Simulation summary

We ran transition-state theory on HSE06-D3(BJ)//r2SCAN+rVV10 on (cyclopentadienyl)tris(dimethylamido)hafnium adsorbed on a full inhibitor layer of methanesulfonic acid (bound by MeSO3H + OH* → CH3SO3* + H2O; 3.4 per nm²) on a-SiO₂ with an OH site density of 4.1 sites/nm² (1.45 nm² supercell) (remark: not checked against measurements; one patch of a glass that a learned potential made; the slab has a lower form; with estimated vibrations) and found that its log10 of the rate constant of molecular desorption in s⁻¹ (150 °C) is 10.4 and its log10 of the rate constant of molecular desorption in s⁻¹ (250 °C) is 12.1.